surface reaction CCCHCHC(C)CC_ads → CHCHCC_ads + CCCC_ads over Ru(10-15) by RPBE//rev-vdW-DF2 (remark: not checked against measurements) → ΔE of reaction with adsorbates at infinite separation 0.18 eV
gas-phase ion-pair formation e⁻ + Ge(O)Me2 → GeMe2⁺ + O⁻ + e⁻ by r2SCAN-D4//ωB97X-D3(BJ) (remark: not checked against measurements) → thermochemical threshold at 0 K 11.16 eV
a-SiO₂ (4.1 F/nm²), etch step (*O)2SiF2 + HCl(g) → (*O)SiClF2 + *OH (HCl breaking the Si-O back bond), at the Si that starts bonded to F at 1.56, F at 1.58, O at 1.60 and O at 1.61 Å, whose 1.61 Å bond breaks, 1.45 nm² cell by HSE06-D3(BJ)//r2SCAN+rVV10 (remark: not checked against measurements; one patch of a glass that a learned potential made; one site of one small amorphous model; the surface is metastable, as it has a lower form) → reactant adsorption energy (negative if bound) -0.31 eV, product energy relative to the separated reactants 0.19 eV, energy change on forming the product from the separated reactants at the most favourable site identified 0.07 eV
hydroxylated (-111) surface of monoclinic ZrO₂, with 4.5 bridging OH groups per nm², reaction O-H* + HfI4 → O-HfI3* + HI, 1.33 nm² cell by ωB97M-V//r2SCAN+rVV10 (remark: r2SCAN+rVV10 missed its lab check on barriers; a lower path may exist; other bonds change too) → transition-state level, with the zero of energy at the separated reactants -2.39 eV
the reaction Al(CH3)2I* → Al(CH3)I* + CH3* on Cu(111) by rev-vdW-DF2 → Al–C distance in the transition state, breaking bond 3.03 Å, abs(ν_imag) at the TS, rigid slab 39 1/cm, q_Bader(ads) at the TS 0.30 e, ΔZPE‡ (forward) -0.02 eV
a-AlF₃, reaction AlBr* + 2 F* → Al vacancy + AlF2Br(g) at a top Al atom (originally bonded to 5 F), 1.39 nm² cell by r2SCAN+rVV10 (remark: not checked against measurements; one site of one small amorphous model) → energy cost of releasing the etch product from the surface into the gas phase 4.24 eV
fcc iridium, Cᵢ migration, path: the lowest for long-range travel by GGA-PBEsol (remark: this method missed its lab check) → Em(ΔV/V0 = -1.5%, hydrostatic strain) 1.802 eV, Em(ΔV/V0 = +1.5%, hydrostatic strain) 1.609 eV, diffusion barrier with -2% equibiaxial strain applied in the (111) plane (most favourable orientation) 1.689 eV, diffusion barrier with +2% equibiaxial strain applied in the (111) plane (most favourable orientation) 1.160 eV, activation energy for migration in the most favorable orientation, uniaxially stressed along [100] to -1% strain 1.721 eV, activation energy for migration in the most favorable orientation, uniaxially stressed along [100] to +1% strain 1.665 eV
scandium trialuminide (No. 221), freestanding 1.89 nm (111) film, 8 atomic layers, with 3.5 N atoms/nm² adsorbed in an ordered layer on the top face, 300 K, current along [10-1], by projection on atomic spheres by r²SCAN → fraction of the ballistic conductance carried by the adsorbed N atoms 2.1 %, G_layer/G_total (ballistic, layer 1 from the top, Al/Sc) 9.7 %, G_layer/G_total (ballistic, layer 2 from the top, Al/Sc) 12.2 %, G_layer/G_total (ballistic, layer 3 from the top, Al/Sc) 11.4 %, G_layer/G_total (ballistic, layer 4 from the top, Al/Sc) 11.5 %, G_layer/G_total (ballistic, layer 5 from the top, Al/Sc) 10.7 %
Si dangling bond (backed by one Ge, one O and one Si) with Sb in place of the Si near the interface of HfO2/SiO2 on Si0.75Ge0.25(001) strained to Si, 0.6 Å into the Si0.75Ge0.25 from interface 1, the upper (001) face of Si0.75Ge0.25 against SiO2 by HISS (remark: one site in one model; not checked against measurements) → passivation reaction energy (negative if exothermic) exchanging atoms with rhombohedral Sb and Si (Fermi level at mid-gap of Si0.75Ge0.25) 0.23 eV
wurtzite GaN doped with 66.7% Sc on the cation sites, stress-free, one quasi-random Sc32Ga16N48 cell, lowest unconstrained path found for polarization reversal in 48 formula units by r2SCAN+rVV10 → volume per cation site at the transition state 25.12 Å^3, (c/a)_TS 1.276, theoretical energy band gap (at the transition state) 1.56 eV
a-InGaZnO₄ (cooling rate 3 K/ps), O atom (bonded to 1 In, 1 Ga and 2 Zn; 3.11 Å from the defect) at an O vacancy holding one H (charge +1; as H on metal; the missing O was bonded to 1 In, 1 Ga and 2 Zn; nearest metals Ga at 1.9 Å, Zn at 2.1 Å, Zn at 2.5 Å, In at 2.6 Å and Ga at 3.5 Å) by LAK on r2SCAN geometries (remark: such values missed their lab check; a learned potential made the glass) → electric quadrupole coupling constant C_Q of the O-17 nucleus 2.22 MHz
Y₄RuCd (No. 216), r2SCAN structure by HSE06 + Boltzmann transport with a constant mean free path (remark: the same calculation in r2SCAN missed its lab check) → low-field ordinary Hall constant at 295 K (positive if hole-like) -1.24 ×10⁻¹⁰ m³/C
gas-phase reaction AlH2I → AlI + H2 by rev-vdW-DF2//PBE0-D3(BJ) (remark: not checked against measurements) → heat of reaction, ΔH, at 298 K 50.9 kJ mol⁻¹
aqueous conversion of [Zr(CH3O3S)(OH)3(H2O)2] (distorted octahedral, singlet, ligand bound by 1 sulfuryl O) to [Zr(CH3O3S)(OH)3(H2O)3] (capped octahedral, singlet, ligand bound by 1 sulfuryl O), balanced by liquid water; ligand, in any protonation state: methanesulfonate by ωB97M-V/SMD//B3LYP-D4 with no outer waters (remark: not checked against measurements) → standard Gibbs energy difference (products − reactants) at 25 °C 22.2 kJ mol⁻¹
amorphous In-Ga-Zn oxide (In:Ga:Zn = 1:3:2), O atom (bonded to 1 In and 2 Ga; 3.63 Å from the defect) at interstitial H (charge -1; as a hydroxyl; nearest metals Ga at 2.3 Å, Zn at 2.5 Å, Ga at 2.8 Å, Zn at 2.8 Å and Ga at 2.9 Å) by r²SCAN (remark: such values missed their lab check; a learned potential made the glass; metals trap two of the electrons, and in HSE06 such forms are almost never as stable as charge +1; the sign means little, as η is near 1) → electric quadrupole coupling constant C_Q of the O-17 nucleus -3.10 MHz, asymmetry parameter of the nuclear quadrupole interaction 0.95
N on O's site in amorphous In-Ga-Zn oxide (In:Ga:Zn = 3:1:1), at an O site originally bonded to Ga at 1.83 Å, In at 2.07 Å, In at 2.20 Å by r²SCAN (remark: a learned potential made the glass; not checked against measurements, and a related check on crystals missed; a single hole may be bound too weakly; one site in one model; in a larger cell the conduction band may take its electrons) → (0/-) level's depth below the conduction band minimum -0.08 eV, (0/-) level relative to the valence band maximum 1.22 eV